Computed values

Task: estimate the r2SCAN+rVV10 result for Ba5Y8Zn4O21 [I4/m].
Answer: mass per unit volume 6.20 g/cm3, decomposition energy (negative if stable) -6 meV/atom and cohesion energy 6.18 eV per atom

Q: What does r2SCAN give for ThCr2Si2-type BaRh2As2?
A: The formation energy from the elements is -0.94 eV per atom.